Simulation summary

At the optB88-vdW level, a Ge(Al) center in AuAl intermetallic (P-6m2, hexagonal) (1 out of 12) (remark: doubtful: it includes the strain energy of another functional's geometry) shows an energy of substitution of 1.26 eV.
At the MACE-MPA-0 (machine-learned potential) level, a N(Te) center in Zr5Te4 (zirconium telluride) (I4/m, tetragonal) (1 out of 12) shows an energy of substitution of 0.48 eV.